At the optB88-vdW//rev-vdW-DF2 level, H transfer from adsorbed NH3 to adsorbed acac, giving Hacac* + NH2*, on Ir(211) (Hacac: acetylacetone (enol), acac: acetylacetonate) (remark: the same calculation in rev-vdW-DF2 missed its lab check; the barrier may be too low, as DFT didn't follow the whole path) shows a reaction barrier referenced to the separately adsorbed reactants of 1.01 eV.
According to RPBE//rev-vdW-DF2, the reaction NH* + O* → OH* + N* on Ru(10-11) has a reaction barrier referenced to the separately adsorbed reactants of 1.44 eV.
At the optB88-vdW//rev-vdW-DF2 level, the surface step MoO(OH)* + H* → MoO* + H2O* on the (110) face of molybdenum (remark: the same calculation in rev-vdW-DF2 missed its lab check; the saddle is only one stage's, and another may be higher; DFT didn't follow the whole path) shows a reaction barrier referenced to the separately adsorbed reactants of 1.90 eV.
According to r²SCAN+rVV10//rev-vdW-DF2, the reaction RhCp(CO)2* + O* → Rh(cyclo[CCHCHCHCH])(CO)2* + OH* on Rh(111) precovered with 10.2 O per nm² (1.57 nm² cell) (remark: the same calculation in rev-vdW-DF2 missed its lab check on clean surfaces' barriers; the slab's lower magnetic state isn't used) has a reaction barrier referenced to the separately adsorbed reactants of 1.85 eV.
According to rev-vdW-DF2, the reaction Ru(OH)* + H* → Ru* + H2O* on Al-terminated RuAl(100) (remark: this method missed its lab check; a lower path, on which other bonds change too, may exist) has a reaction barrier referenced to the separately adsorbed reactants of 1.21 eV.
According to RPBE//rev-vdW-DF2, the reaction between the adsorbates Ti(N(CH3)2)2Cl2 and AlI2 that leaves Ti(N(CH3)2)2Cl and AlClI2 bound to the aluminum-terminated (110) face of gamma-TiAl (remark: a lower minimum lies just before the saddle) has a reaction barrier referenced to the separately adsorbed reactants of 0.47 eV.
At the rev-vdW-DF2 level, AlF + H → Al + HF (all species adsorbed on Al-terminated Al3Ti(110)) (remark: this method missed its lab check; a lower path, on which other bonds change too, may exist) shows a reaction barrier referenced to the separately adsorbed reactants of 2.09 eV.
According to r²SCAN+rVV10//rev-vdW-DF2, the reaction RhCl(CO)2* + AlCl2* → Rh(CO)2* + AlCl3* on Al/Rh-terminated RhAl(110) (remark: the same calculation in rev-vdW-DF2 missed its lab check; close to its periodic image, so may depend on the cell's size; the saddle is only one stage's, and another may be higher; DFT didn't follow the whole path; the top lies below the separated reactants or products) has a reaction barrier referenced to the separately adsorbed reactants of -0.07 eV.
At the RPBE//rev-vdW-DF2 level, the reaction MoCl4* + SiH3* → MoCl3* + SiH3Cl* on Si-terminated hexagonal MoSi2(10-11) (remark: the surface itself rearranges; a much lower path may exist; further bonds break past the saddle) shows a reaction barrier referenced to the separately adsorbed reactants of 1.56 eV.
According to RPBE//rev-vdW-DF2, the reaction Ti(NH2)CpCl2* + H* → Ti(NH2)CpCl* + HCl* on N/Ti-terminated TiN(100) (remark: only an estimate, as no saddle converged; a reactant or product has no intact minimum) has a reaction barrier referenced to the separately adsorbed reactants of 1.84 eV.
According to rev-vdW-DF2, WCl5* + H* → WCl4* + HCl* on Si-terminated tetragonal WSi2(112) (remark: this method missed its lab check; close to its periodic image, so may depend on the cell's size; only an estimate, as no saddle converged; a reactant or product has no intact minimum) has a reaction barrier referenced to the separately adsorbed reactants of 2.02 eV.
According to RPBE//rev-vdW-DF2, the surface step Co(CH3)Cl* + H* → CoCl* + CH4* on the (0001) face of cobalt (remark: the saddle is only one stage's, and another may be higher; DFT didn't follow the whole path) has a reaction barrier referenced to the separately adsorbed reactants of 0.66 eV.
At the RPBE//rev-vdW-DF2 level, the reaction SiBr* + H* → HBr* + Si* on Si/Ti-terminated C54-TiSi2(131) (axes a < b < c) (remark: a lower minimum lies just before the saddle; the saddle is mainly another motion than the bond's breaking; the top lies below the separated reactants or products) shows a reaction barrier referenced to the separately adsorbed reactants of 0.22 eV.
According to rev-vdW-DF2, the surface step CCHCHCO* + O* → CCCHCO* + OH* on the (110) face of tungsten (remark: this method missed its lab check; the barrier may be too low, as DFT didn't follow the whole path) has a reaction barrier referenced to the separately adsorbed reactants of 2.17 eV.
According to RPBE//rev-vdW-DF2, Al(CH3)3I* + ScI2* -> Al(CH3)2I* + Sc(CH3)I2* on Al/Sc-terminated Al3Sc (111) (remark: an adsorbate has partly split; the saddle is only one stage's, and another may be higher; DFT didn't follow the whole path) has a reaction barrier referenced to the separately adsorbed reactants of 0.45 eV.